DFT results

Calculations on N diffusion along the coincidence interface of Mo(110) with N-terminated TiN(111) (near-coincidence 14:13 cell, rotated through 0.8°, TiN layer under 0.2% and -2.7% in-plane strain) with DFT-r2SCAN (remark: this method missed its lab check; an idealized interface) yield an energy of the substitutional N above the most stable state of N there of 0.96 eV and an energy of the interstitial N above the most stable state of N there of 0.00 eV.
Calculations on N diffusion along the Σ13 (31-40)[0001] symmetric tilt grain boundary in hcp Ru with DFT-r2SCAN (remark: this method missed its lab check) yield an energy of the substitutional N above the most stable state of N there of 0.88 eV and an energy of the interstitial N above the most stable state of N there of 0.00 eV.
Calculations on N diffusion along the coincidence interface of Cu(111) with N-terminated WC-type TaN(0001) (near-coincidence 4:3 cell, rotated through 30°, TaN layer under -0.6% and -0.6% in-plane strain) with DFT-r2SCAN (remark: this method missed its lab check; an idealized interface) yield an energy of the substitutional N above the most stable state of N there of 0.15 eV and an energy of the interstitial N above the most stable state of N there of 0.00 eV.